- Ti2TaNbCo12 in I4/mmm: DFT (PBE) (remark: doubtful: it includes the strain energy of another functional's geometry) energy relative to the composition-weighted average of TiNbCo₆ and TiTaCo₆ in their P4/mmm forms 0.084 meV atom⁻¹